Simulation summary

Task: estimate the GGA-PBEsol result for Ta4CoFe3 (space group I4/mmm).
Answer: net magnetic moment μ 0.53 Bohr magnetons per atom

Task: estimate the Stillinger-Weber (force field) result for Cd4ZnS4Te (space group Imm2) (remark: without LO-TO splitting).
Answer: maximum zone-center phonon frequency (no LO-TO splitting) 428 1/cm

Q: What does MS-PBEl give for ZrZn2Sb (space group I-4m2)?
A: The cell volume per atom is 18.4 Å3/atom.

Task: estimate the PBEsol+DMFT result for post-perovskite MnGeO3 (remark: not the ground state).
Answer: maximum dynamically screened moment of a d shell in the paramagnetic state 4.847 μ_B and largest instantaneous d-electron local moment 4.863 μ_B

Task: estimate the GGA-PBEsol result for Ti3Ga4 (space group Immm) (+1% strain applied along the [100] axis).
Answer: N(E) within ~0.2 eV of EF 0.518 states/eV per atom, energy difference ΔE with respect to the unstrained lattice 0.398 meV per atom and stress along the uniaxial loading direction (positive for tension) 1.238 GPa

Q: What does MS1 give for SrBi2S4 (space group R-3m) (using the CaBi2S4 cell parameters)?
A: The calculated energy gap is 1.33 eV.

Task: estimate the rSCAN result for Ga2AlB2As5 (space group P1) (remark: doubtful: it includes the strain energy of another functional's geometry).
Answer: configurational energy relative to the ordered Cm structure containing 42% unlike pairs -2.736 meV per atom

Q: What does SCAN+rVV10 give for ZnHgAs2P2 (space group C2) (C2-ordered, unlike-pair fraction 83%) (remark: doubtful: it includes the strain energy of another functional's geometry)?
A: The configurational energy relative to the ordered C2 structure containing 67% unlike pairs is 17.59 meV per atom.

Task: estimate the SevenNet-l3i5 (machine-learned potential) result for YSc4GaN6 (space group P2/m).
Answer: lowest optical phonon frequency at Γ (imaginary shown as negative) -34.64 1/cm

Q: What does r2SCAN meta-GGA give for PtAu2AgIn2 (space group R3m)?
A: The D_calc is 12.07 g/cc, the nearest-neighbor distance averaged over all atoms is 2.750 angstrom, the a is 4.168 angstrom, the unit-cell edge length c is 25.42 angstrom and the ⟨d⟩ from the Pt site to its 7 NNs is 2.792 angstrom.

Task: estimate the HSE06 hybrid DFT result for CoPtRh3Al3 (space group P4mm).
Answer: VRH shear modulus G 116.4 GPa, Young's modulus (Voigt–Reuss–Hill average) 296.7 GPa, elastic constant C11 372.8 GPa, elastic constant C12 118.4 GPa, elastic constant C13 160.4 GPa and elastic constant C33 345.4 GPa

Q: What does DFT-LDA give for C2N4O4S3 (space group C2/c) (at 3 GPa)?
A: The calculated energy gap is 1.44 eV.